Calculated properties

Compound & System & Theory & Remark & Energy of the highest occupied electronic state in the slab's upper half, with the vacuum level at zero [eV] & Vacuum-referenced CBM projected on the upper half of the slab [eV] \\
\hline
previously adsorbate-free (111) face of Cu$_{2}$O loaded with 4.8 HCl per square nanometer & in-plane supercell area: 1.24 nm2 & HSE06//r2SCAN+rVV10 & a rebuilt layer, which a real surface needn't reach & -6.87 & -4.70 \\
(100) surface of Si$_{0.5}$Ge$_{0.5}$, reconstructed p(2×2) with buckled dimers and initially bare, after adsorbing 1.6 O per square nanometre & in-plane supercell area: 1.23 nm2 & HSE06//r2SCAN+rVV10 & a rebuilt layer, which a real surface needn't reach; one random arrangement of the alloy; r2SCAN+rVV10 missed its lab check on level shifts & -5.53 & -4.44 \\
originally adsorbate-free Si(100) with buckled dimer rows in p(2×2) order, with 5.1 HBr nm⁻² added by adsorption & in-plane supercell area: 1.18 nm2 & HSE06//r2SCAN+rVV10 & a rebuilt layer, which a real surface needn't reach; r2SCAN+rVV10 missed its lab check on level shifts & -6.20 & -4.22 \\
Br-covered GaAs(110) at a coverage of 4.4 Br atoms/nm², starting from the clean surface & in-plane supercell area: 1.35 nm2 & HSE06//r2SCAN+rVV10 & a rebuilt layer, which a real surface needn't reach; r2SCAN+rVV10 missed its lab check on level shifts & -6.20 & -4.45 \\
initially bare GaN(10-10), after replacing 2 N by 3 O at 4.1 places per nm² & in-plane supercell area: 0.99 nm2 & HSE06//r2SCAN+rVV10 & - & -7.56 & -4.77 \\
initially bare (1$\bar{1}$02) surface of α-Al$_{2}$O$_{3}$ after O → 2 Br exchange at 6.6 O sites per nm² & in-plane supercell area: 1.22 nm2 & HSE06//r2SCAN+rVV10 & a rebuilt layer, which a real surface needn't reach & -7.63 & -2.80 \\
rearranged form of fluorinated β-Ga2O3(010), with terminal F and bridging F & in-plane supercell area: 1.37 nm2 & HSE06//r2SCAN+rVV10 & - & -9.92 & -5.34 \\
clean hexagonal La$_{2}$O$_{3}$(0001) surface after substitution of 0.8 O nm⁻² by 2 Br each & in-plane supercell area: 1.20 nm2 & HSE06//r2SCAN+rVV10 & - & -7.07 & -1.87 \\
4H-SiC(11$\bar{2}$0), clean before adsorbing 7.5 Cl nm⁻² & in-plane supercell area: 1.07 nm2 & r2SCAN+rVV10 & this method missed its lab check on level shifts & -6.66 & -5.22 \\
Cl-covered InP(110) at a coverage of 2.7 Cl atoms/nm², starting from the clean surface & in-plane supercell area: 1.47 nm2 & r2SCAN+rVV10 & a rebuilt layer, which a real surface needn't reach; this method missed its lab check on level shifts & -6.28 & -4.90 \\
Ge(100)-(2×1), with one H on each dimer atom, after replacing 1.6 H per nm² by F & 1.28 nm² cell & r2SCAN+rVV10 & this method missed its lab check on level shifts & -5.50 & -4.11 \\
initially bare (110) surface of rutile TiO$_{2}$ after exchanging 5.2 oxygen atoms per square nanometer for 2 bromine atoms apiece & in-plane supercell area: 1.15 nm2 & HSE06//r2SCAN+rVV10 & a rebuilt layer, which a real surface needn't reach; sensitive to the slab's thickness & -7.95 & -5.55 \\
AlN(10-10), with one OH on each top Al and one H on each top N, after replacing 2.2 OH per nm² by Br & 0.93 nm² cell & HSE06//r2SCAN+rVV10 & the starting surface has a lower form & -8.01 & -2.27 \\
TiO$_{2}$-terminated tetragonal SrTiO$_{3}$(001), initially bare, with 5.0 O per nm² each replaced by 2 Cl & in-plane supercell area: 1.21 nm2 & r2SCAN+rVV10 & a rebuilt layer, which a real surface needn't reach & -7.14 & -4.74 \\
hydroxylated monoclinic ZrO$_{2}$ (001) slab, 7.5 bridging OH per nm², 1.9 OH per nm² replaced by Cl & in-plane supercell area: 1.07 nm2 & r2SCAN+rVV10 & - & -7.37 & -3.36 \\
β-Si$_{3}$N$_{4}$(10$\bar{1}$0) (4.5 NH$_{2}$/nm², 4.5 NH/nm²) after F substitution of 1.5 NH$_{2}$/nm² & in-plane supercell area: 1.32 nm2 & r2SCAN+rVV10 & - & -5.11 & -0.74 \\
fluorinated (111) surface of bixbyite Y$_{2}$O$_{3}$ with 3.1 bridging F atoms per nm², following adsorption of 1.0 HF per nm² & in-plane supercell area: 1.94 nm2 & HSE06//r2SCAN+rVV10 & - & -6.59 & -1.35 \\
hydroxylated MgO(111) surface (13.1 bridging OH per nm²) after substitution of 3.3 OH per nm² with F & in-plane supercell area: 0.92 nm2 & r2SCAN+rVV10 & - & -4.70 & -0.53 \\